CaPt2GeSi in P4/nmm was studied in r2SCAN (remark: metallic, and in good metals electrons carry most of the heat), where its ratio of bulk modulus to shear modulus equals 4.30, its speed of longitudinal sound waves equals 4.17 km/s, its shear sound velocity equals 1.76 km/s, its average sound velocity equals 1.99 km/s, its θ_D equals 225 K and its minimum lattice contribution to the thermal conductivity equals 0.62 W m⁻¹ K⁻¹.